Compound & Space group & Method & Remark & E_mix (ref. Ba₂Sb₂O₇ and Ba₂As₂O₇, both Imma) [meV/atom] \\
\hline
monoclinic AsBa₄O₁₄Sb₃ & C2/m, #12 & GGA-PBEsol & doubtful: the cell and its end members may not have kept one structure & -7.265 \\